Simulation summary

r2SCAN meta-GGA predicts that tetragonal Hf2CoAl8 (P4/mmm, No. 123) has a theoretical density of 5.92 g/cc, a decomposition energy (negative if stable) of 6 meV/atom, an atomisation energy per atom of 4.63 eV per atom and a total DOS at the Fermi energy of 0.29 per eV per atom.

r²SCAN+rVV10 gives monoclinic CoC6O2N6H8 (C2/m, No. 12) a theoretical density of 1.78 g/cc, a decomposition energy (negative if stable) of 290 meV/atom and an atomisation energy per atom of 4.66 eV per atom.

r²SCAN+U predicts that monoclinic AgMnAs2O7 (P2_1/c, No. 14) has a theoretical density of 4.93 g/cc and a decomposition energy (negative if stable) of 11 meV/atom.

revTPSS predicts that hexagonal Sc2Al (P6_3/mmc, No. 194) has a theoretical density of 3.09 g/cc and a total DOS at the Fermi energy of 1.29 per eV per atom.

r2SCAN meta-GGA predicts that Sc5Bi4Se (R-3m) has a theoretical density of 7.36 g/cc, a decomposition energy (negative if stable) of 35 meV/atom, an atomisation energy per atom of 4.19 eV per atom and a total DOS at the Fermi energy of 0.28 per eV per atom.

r2SCAN meta-GGA gives rhombohedral AlTiN2 (R-3m, No. 166) a theoretical density of 4.79 g/cc, a decomposition energy (negative if stable) of 216 meV/atom, an atomisation energy per atom of 6.03 eV per atom and a total DOS at the Fermi energy of 0.32 per eV per atom.

r2SCAN meta-GGA gives orthorhombic Nb6Mo5Ir (Immm, No. 71) a theoretical density of 10.27 g/cc, a decomposition energy (negative if stable) of -1 meV/atom, an atomisation energy per atom of 6.40 eV per atom and a total DOS at the Fermi energy of 0.53 per eV per atom.

r2SCAN meta-GGA predicts that cubic ScNi3 (Pm-3m, No. 221) has a theoretical density of 7.41 g/cc, a decomposition energy (negative if stable) of 38 meV/atom, an atomisation energy per atom of 4.86 eV per atom and a total DOS at the Fermi energy of 0.72 per eV per atom.

r2SCAN meta-GGA predicts that orthorhombic NaNiSn (Pnma, No. 62) has a theoretical density of 5.75 g/cc, an atomisation energy per atom of 3.13 eV per atom and a total DOS at the Fermi energy of 0.39 per eV per atom.

r²SCAN+rVV10 gives zinc-blende ZnS (F-43m) a theoretical density of 4.18 g/cc, a decomposition energy (negative if stable) of -571 meV/atom and an atomisation energy per atom of 3.35 eV per atom. Experimentally, ZnS (F-43m) has a density of 4.102 g/cm³ (zincblende, 298 K, given as specific gravity) and a cohesive energy of 609 kJ/mol (zinc blende).

r2SCAN meta-GGA gives orthorhombic Sc2Mg (Cmcm, No. 63) a theoretical density of 2.64 g/cc, a decomposition energy (negative if stable) of 6 meV/atom, an atomisation energy per atom of 3.28 eV per atom and a total DOS at the Fermi energy of 0.88 per eV per atom.

r²SCAN+U gives monoclinic Sr2MnSn2O8 (C2/m, No. 12) a theoretical density of 5.44 g/cc and a decomposition energy (negative if stable) of 26 meV/atom.

r2SCAN meta-GGA predicts that RbK2Cu3As2 (R-3m) has a theoretical density of 4.17 g/cc, a decomposition energy (negative if stable) of -15 meV/atom and an atomisation energy per atom of 2.88 eV per atom.

r2SCAN meta-GGA gives orthorhombic BaNi2Si2 (Cmcm, No. 63) a theoretical density of 5.23 g/cc, a decomposition energy (negative if stable) of -36 meV/atom, an atomisation energy per atom of 4.73 eV per atom and a total DOS at the Fermi energy of 0.31 per eV per atom.

r2SCAN meta-GGA gives rhombohedral Ti3N2 (R-3c, No. 167) a theoretical density of 5.12 g/cc, a decomposition energy (negative if stable) of 55 meV/atom, an atomisation energy per atom of 6.35 eV per atom and a total DOS at the Fermi energy of 0.39 per eV per atom.

r²SCAN+U+rVV10 predicts that monoclinic Ti3SnO8 (P2, No. 3) has a theoretical density of 5.09 g/cc and a decomposition energy (negative if stable) of 15 meV/atom.